Computed values

When the etch step (*Si)2(*SiF)Si• + CF4(g) → (*Si)2(*SiF)SiF + CF3(g) (the dangling bond taking F from CF4) on Si(100)-(2×1), with one F on each dimer atom (1.18 nm² cell) is calculated with transition-state theory on HSE06-D3(BJ)//r²SCAN+rVV10 with a ωB97M-V cluster correction (remark: r2SCAN+rVV10 missed its lab check on barriers; semilocal DFT tends to lower or remove radicals' barriers), the log10 r (r in s⁻¹ per free site) from the gas phase at 1 Torr, 25 °C is -20.6, the log10 r (r in s⁻¹ per free site) from the gas phase at 1 Torr, 250 °C is -10.3, the log10 r (r in s⁻¹ per free site) from the gas phase at 1 Torr, 600 °C is -4.6, the log10 of the rate constant (s⁻¹) from the adsorbed state at 25 °C is -12.5 and the log10 of the rate constant (s⁻¹) from the adsorbed state at 250 °C is -1.5.